In2Ga2P2SbAs [Cm, monoclinic] was studied in rev-vdW-DF2 (remark: doubtful: it includes the strain energy of another functional's geometry), where its energy relative to the Pm order with 62% unlike pairs equals 18.35 meV/atom.
InGaAl2P4 [P1, triclinic] was studied in GFN1-xTB (tight binding), where its energy relative to the Pm order with 62% unlike pairs equals 0.415 meV/atom.